Computed values

In experiments on MnSiN2 (β-NaFeO2 type, Pna21), the density is 4.22 g/cm³ (directly measured, not X-ray). According to r²SCAN, manganese silicon nitride (MnSiN2) in I-42d has a density ρ of 4.36 g/cm³, a decomposition energy (negative if stable) of -55 meV/atom and an atomisation energy per atom of 5.42 eV per atom. According to r2SCAN+rVV10, BaGa4C5 in Pm has a density ρ of 5.02 g/cm³, a decomposition energy (negative if stable) of 44 meV/atom, an atomisation energy per atom of 5.51 eV per atom and a D(EF) of 0.17 per eV per atom. At the r²SCAN level, HfMo3O6 in C2 shows a density ρ of 7.79 g/cm³, a decomposition energy (negative if stable) of 121 meV/atom, an atomisation energy per atom of 6.31 eV per atom and a D(EF) of 0.19 per eV per atom. According to r²SCAN, FrRaHgSb in F-43m has a density ρ of 7.45 g/cm³ and a decomposition energy (negative if stable) of 73 meV/atom.